Pt<sub>3</sub>Ge<sub>2</sub> (100) contact to Si<sub>2</sub>CN<sub>4</sub> (100) by r²SCAN+rVV10 with HSE06 band edges (remark: this method failed a lab check: a barrier's change between two metals on one substrate) → electron barrier 3.61 eV, hole barrier 2.16 eV
CaAg (001) contact to SnO (001) by r²SCAN+rVV10 with HSE06 band edges (remark: this method failed a lab check: a barrier's change between two metals on one substrate) → electron barrier -0.223 eV, hole barrier 0.465 eV
NiAl (110) contact to MnO (100) by r²SCAN+rVV10 with HSE06 band edges (remark: this method failed a lab check: a barrier's change between two metals on one substrate) → electron barrier 1.37 eV, hole barrier 1.64 eV
IrO<sub>2</sub> (100) contact to AlInP<sub>2</sub> (100) [zincblende (110)], coincidence cell 2 by r²SCAN+rVV10 with HSE06 band edges (remark: this method failed a lab check: a barrier's change between two metals on one substrate) → electron barrier 1.64 eV, hole barrier 0.546 eV
TiN (100) contact to BaCu<sub>2</sub>O<sub>2</sub> (001) by r²SCAN+rVV10 with HSE06 band edges (remark: this method failed a lab check: a barrier's change between two metals on one substrate) → electron barrier 0.199 eV, hole barrier 2.39 eV
Ti<sub>5</sub>Ge<sub>3</sub> deposited on SiGe (001) by r²SCAN with HSE06 band edges → electron barrier 0.569 eV, hole barrier 0.466 eV
Pd (110) contact to AgI (110) by r²SCAN+rVV10 with HSE06 band edges (remark: this method failed a lab check: a barrier's change between two metals on one substrate) → electron barrier 2.19 eV, hole barrier 0.0815 eV
Nb<sub>3</sub>Al<sub>2</sub>C (100) contact to AlF<sub>3</sub> (01-12) by r²SCAN+rVV10 with HSE06 band edges (remark: this method failed a lab check: a barrier's change between two metals on one substrate) → electron barrier 3.71 eV, hole barrier 7.04 eV